[LAK] BaTeSe2 (P4mm), +2% biaxial strain in the (001) plane, other dimensions held: calculated band gap = 0.00 eV
[PBEsol] orthorhombic NbBiO4 (Cmc2_1): calculated band gap = 2.31 eV; vs experiment: NbBiO4 (phase not stated): band gap 3.5 eV